Calculated properties

At the PET-OMat-S (machine-learned potential) level, Mg6GeO8 (space group Fm-3m) (remark: without LO-TO splitting) shows a highest phonon wavenumber at q = 0 (without LO–TO splitting) of 581 cm⁻¹.

According to MACE-MPA-0 (machine-learned potential), Hf2CSe (space group R3m) (remark: without LO-TO splitting) has a highest phonon wavenumber at q = 0 (without LO–TO splitting) of 428 cm⁻¹.

Experiment gives AgGaSe2 (I-42d) a formation enthalpy of -239.4 kJ/mol (298 K, EMF). According to GGA-PBEsol, AgGaSe2 (space group R-3m) has an enthalpy of formation of -0.3 eV atom⁻¹.

At the r²SCAN level, perite (PbBiO2Cl) shows an enthalpy of formation of -1.4 eV atom⁻¹.